r2SCAN meta-GGA predicts that the Ag2Al13 (-113) surface (No. 2) (remark: on (−113), nearest to Al) has a barrier to splitting gaseous H2 in r2SCAN of 1.093 eV and a transition-state energy for splitting H2 in r2SCAN of 1.09 eV.
r2SCAN meta-GGA gives the (100) surface of palladium(II) sulfite (PdSO3) (No. 11) (remark: on (100), next to Pd) a barrier to splitting gaseous H2 in r2SCAN of 1.325 eV, an energy of H2's fragments side by side in r2SCAN of 1.19 eV and a transition-state energy for splitting H2 in r2SCAN of 1.33 eV.
r2SCAN meta-GGA gives the ordered ZnSe0.8S0.2 (210) surface (No. 82) (remark: on (210), next to S and Zn) a barrier to splitting gaseous H2 in r2SCAN of 1.255 eV, a barrier to splitting adsorbed H2 in r2SCAN of 1.31 eV, a transition-state energy for splitting H2 in r2SCAN of 1.25 eV and an energy of H2's fragments side by side in r2SCAN of 1.02 eV.
r2SCAN meta-GGA predicts that the NiMnV4O12 (001) surface (No. 2) (remark: on (001), next to O and V) has a barrier to splitting gaseous H2 in r2SCAN of 0.867 eV, a transition-state energy for splitting H2 in r2SCAN of 0.87 eV and an energy of H2's fragments side by side in r2SCAN of 0.57 eV.
r2SCAN meta-GGA gives the La6Mg22Al (110) surface (No. 225) (remark: on the La2Mg10Al side of (110), with the saddle 0.07 eV below the gas) a barrier to splitting gaseous H2 in r2SCAN of 0 eV.
the study of a molecule's splitting in DFT (r²SCAN, on a path from the gas that only a learned potential relaxed) predicts that the Sc4O (102) surface (No. 10) (remark: on (102)) has a barrier to splitting gaseous H2 in r2SCAN of 0 eV.
r2SCAN meta-GGA gives the Y3Pt4Ge6 (014) surface (No. 11) (remark: on (014), with the saddle 0.13 eV below the gas) a barrier to splitting gaseous H2 in r2SCAN of 0 eV.
r2SCAN meta-GGA predicts that the (102) surface of Cd3ZnS4 (I-42m) (remark: on (102), nearest to Cd and S) has a barrier to splitting gaseous H2 in r2SCAN of 1.05 eV, a barrier to splitting adsorbed H2 in r2SCAN of 1.12 eV, a transition-state energy for splitting H2 in r2SCAN of 1.05 eV and an energy of H2's fragments side by side in r2SCAN of 0.78 eV.
r2SCAN meta-GGA predicts that the (001) surface of Mg3ZrCd4 (P4/mmm) (remark: on the Mg side of (001), next to Mg) has a barrier to splitting gaseous H2 in r2SCAN of 1.059 eV, an energy of H2's fragments side by side in r2SCAN of -0.21 eV and a transition-state energy for splitting H2 in r2SCAN of 1.06 eV.
r2SCAN meta-GGA predicts that the CeTiGe (001) surface (No. 139) (remark: on (001), with the saddle 0.21 eV below the gas) has a barrier to splitting gaseous H2 in r2SCAN of 0 eV.
the study of a molecule's splitting in DFT (r²SCAN, on a path from the gas that only a learned potential relaxed) predicts that the HfCoGa (11-21) surface (No. 189) (remark: on the HfCo side of (11−21)) has a barrier to splitting gaseous H2 in r2SCAN of 0 eV.
r2SCAN meta-GGA gives the (100) surface of K7Al2Sb5 (P21/m) (remark: on (100), next to K and Sb) a barrier to splitting gaseous H2 in r2SCAN of 0.41 eV, a barrier to splitting adsorbed H2 in r2SCAN of 0.47 eV, a transition-state energy for splitting H2 in r2SCAN of 0.41 eV and an energy of H2's fragments side by side in r2SCAN of 0.32 eV.
r2SCAN meta-GGA predicts that the Mg7Ag2 (11-20) surface (No. 164) (remark: on (11−20), next to Ag and Mg) has a barrier to splitting gaseous H2 in r2SCAN of 0.75 eV, an energy of H2's fragments side by side in r2SCAN of -0.03 eV and a transition-state energy for splitting H2 in r2SCAN of 0.75 eV.
r2SCAN meta-GGA gives the ZrTa2C3 (103) surface (No. 71) (remark: on (103), next to C and Ta) a barrier to splitting gaseous H2 in r2SCAN of 0.483 eV, a barrier to splitting adsorbed H2 in r2SCAN of 0.65 eV, a transition-state energy for splitting H2 in r2SCAN of 0.48 eV and an energy of H2's fragments side by side in r2SCAN of 0.17 eV.
r2SCAN meta-GGA predicts that the NaBi5O8 (001) surface (No. 2) (remark: on (001), nearest to O) has a barrier to splitting gaseous H2 in r2SCAN of 0.588 eV and a transition-state energy for splitting H2 in r2SCAN of 0.59 eV.
the study of a molecule's splitting in DFT (r²SCAN, on a path from the gas that only a learned potential relaxed) predicts that the Sc2Co5B4 (100) surface (No. 55) (remark: on (100)) has a barrier to splitting gaseous H2 in r2SCAN of 0 eV.
r2SCAN meta-GGA gives the Hf2Ta2C3 (10-17) surface (No. 166) (remark: on (10−17), with the saddle 0.21 eV below the gas) a barrier to splitting gaseous H2 in r2SCAN of 0 eV.
r2SCAN meta-GGA gives the ordered Mg0.75Cd0.25Te (100) surface (No. 215) (remark: on (100), next to Mg and Te) a barrier to splitting gaseous H2 in r2SCAN of 1.426 eV, an energy of H2's fragments side by side in r2SCAN of 1.28 eV and a transition-state energy for splitting H2 in r2SCAN of 1.43 eV.
r2SCAN meta-GGA gives the AgIn2AsTe2 (001) surface (No. 119) (remark: on (001), next to Ag and Te) a barrier to splitting gaseous H2 in r2SCAN of 1.935 eV, an energy of H2's fragments side by side in r2SCAN of 1.84 eV and a transition-state energy for splitting H2 in r2SCAN of 1.94 eV.
r2SCAN meta-GGA gives the Nd3Se4 (211) surface (No. 220) (remark: on the first side of (211), with the saddle 0.02 eV below the gas) a barrier to splitting gaseous H2 in r2SCAN of 0 eV.
r2SCAN meta-GGA predicts that the Ge5Te6 (01-18) surface (No. 166) (remark: on (01−18), nearest to Ge) has a barrier to splitting gaseous H2 in r2SCAN of 0.921 eV.
r2SCAN meta-GGA gives the bcc elemental iron (110) surface (No. 229) (remark: on (110)) a barrier to splitting gaseous H2 in r2SCAN of 0.016 eV and an energy of H2's fragments side by side in r2SCAN of -1.58 eV.
r2SCAN meta-GGA predicts that the Li2Sn2S3 (001) surface (No. 12) (remark: on (001), next to S and Sn) has a barrier to splitting gaseous H2 in r2SCAN of 1.012 eV, a transition-state energy for splitting H2 in r2SCAN of 1.01 eV and an energy of H2's fragments side by side in r2SCAN of 0.98 eV.
r2SCAN meta-GGA predicts that the (001) surface of Zr3AsTe3 (P21/m) (remark: on (001), next to Zr) has a barrier to splitting gaseous H2 in r2SCAN of 1.378 eV.